First-principles data

* HfPt4Se7Te3 (P3m1): DFT-LDA density of states within about 0.4 eV of the Fermi level 0.306 states/eV per atom
* AgFe2SbTe4 (Aem2, No. 39), biaxial ε_∥ = -2.4%, (001) plane: GGA-PBEsol magnetic moment 0.0 μB per atom